formula; case; functional; Sn–F Wiberg bond index; Wiberg bond order of the Sn–hydroxide bond
aqueous [SnF(OH)₂]⁻ ion; trigonal pyramidal, singlet; ωB97M-V/SMD//B3LYP-D4 with no outer waters; 0.43; 0.59